| crystal | system | theory | remark | bond dissociation energy at 0 K [eV] |
|---|---|---|---|---|
| gas-phase dissociation MgEt2 → MgEt + C2H5 | - | CCSD(T)//ωB97X-D3(BJ) | not checked against measurements | 2.40 |
| loss of PH₃ from SnCl₄(PH₃) to give SnCl₄ in the gas phase | - | B2GP-PLYP-D3(BJ)//ωB97X-D3(BJ) | not checked against measurements | 0.16 |
| gas-phase dissociation BMe2(OSiMe3) → BMe(OSiMe3) + CH3 | - | ωB97M-V//ωB97X-D3(BJ) | not checked against measurements | 4.39 |
| gas-phase dissociation EtNH2 → CH3CHNH2 + H | parent molecule: ethylamine | CCSD(T)//ωB97X-D3(BJ) | not checked against measurements | 3.89 |
| the gas-phase dissociation Si(NMe2)2(OH) → Si(NMe2)(OH) + NMe2 | - | r2SCAN-D4//ωB97X-D3(BJ) | not checked against measurements | 1.90 |
| the gas-phase dissociation BEtCl2 → BEtCl + Cl | - | r2SCAN-D4//ωB97X-D3(BJ) | not checked against measurements | 5.09 |
| loss of CF₃ from CF₃CH₂CHF₂ to give CHF₂CH₂ in the gas phase | parent molecule: 1,1,1,3,3-pentafluoropropane | PBE0-D3(BJ)//ωB97X-D3(BJ) | not checked against measurements | 4.06 |
| O atom loss from gaseous FeOF₂ to form FeF₂ | - | CCSD(T)//ωB97X-D3(BJ) | not checked against measurements; some of this molecule's thresholds have a large triples correction | 2.38 |
| gas-phase dissociation TiCpMe → TiCp + CH3 | - | r2SCAN-D4//ωB97X-D3(BJ) | not checked against measurements; a ground state's spin is unsure | 2.81 |
| F atom loss from gaseous SeF₆ to form SeF₅ | - | B2GP-PLYP-D3(BJ)//ωB97X-D3(BJ) | not checked against measurements | 3.64 |
| the gas-phase dissociation GaMe2(OMe) → GaMe(OMe) + CH3 | - | PBE0-D3(BJ)//ωB97X-D3(BJ) | not checked against measurements | 3.08 |
| gas-phase dissociation BH2(tBu) → BH(tBu) + H | - | B2GP-PLYP-D3(BJ)//ωB97X-D3(BJ) | not checked against measurements | 4.38 |
| the gas-phase dissociation CoOCl2 → CoOCl + Cl | - | ωB97M-V//ωB97X-D3(BJ) | not checked against measurements; the double hybrid and the other functionals disagree | 1.59 |
| gas-phase dissociation CHCl=CHCl → CHCl + CHCl | parent molecule: (Z)-1,2-dichloroethylene | ωB97M-V//ωB97X-D3(BJ) | not checked against measurements; a ground state's spin is unsure | 6.49 |
| the gas-phase dissociation SiH2F2 → SiHF2 + H | - | r2SCAN-D4//ωB97X-D3(BJ) | not checked against measurements | 3.87 |
| gas-phase dissociation CuH(acac) → Cu(acac) + H | acac: acetylacetonato | B2GP-PLYP-D3(BJ)//ωB97X-D3(BJ) | not checked against measurements; the double hybrid and the other functionals disagree | 1.19 |
| gas-phase dissociation Ta(NtBu)(NEtMe) → Ta(NEtMe) + NtBu | - | r2SCAN-D4//ωB97X-D3(BJ) | not checked against measurements | 5.79 |
| gas-phase dissociation Te(tBu)F → TeF + tBu | - | CCSD(T)//ωB97X-D3(BJ) | not checked against measurements | 2.17 |
| the gas-phase dissociation Te(SiH3) → Te + SiH3 | - | B2GP-PLYP-D3(BJ)//ωB97X-D3(BJ) | not checked against measurements | 2.64 |
| the gas-phase dissociation FeCp → Fe + Cp | - | ωB97M-V//ωB97X-D3(BJ) | not checked against measurements; unsure, as CCSD(T) disagrees; a ground state's spin is unsure | 2.34 |
| F atom loss from gaseous SiF₃Br to form SiF₂Br | - | B2GP-PLYP-D3(BJ)//ωB97X-D3(BJ) | not checked against measurements | 6.75 |
| Cl atom loss from gaseous ScCl₂(SH) to form ScCl(SH) | - | r2SCAN-D4//ωB97X-D3(BJ) | not checked against measurements | 5.28 |
| gas-phase dissociation SiEt2Cl2 → SiEtCl2 + C2H5 | - | PBE0-D3(BJ)//ωB97X-D3(BJ) | not checked against measurements | 3.63 |
| the gas-phase dissociation C3F6 → CF3CCF2 + F | parent molecule: hexafluoropropene | r2SCAN-D4//ωB97X-D3(BJ) | not checked against measurements | 4.96 |